crystal, method, remark, distance to the closest Ta atom at the energetically most favorable site [Å], "vertical distance above the outermost atom of the clean surface, at the minimum-energy site [Å]", Bader charge at the most stable site [e], unsigned Hirshfeld spin moment of the adatom in its ground-state adsorption site [μ_B]
isolated Ti adatom on Ta(110) under 3% biaxial tensile strain, r2SCAN+rVV10, functionals disagree on its spin, 2.63, 1.91, 0.50, 1.56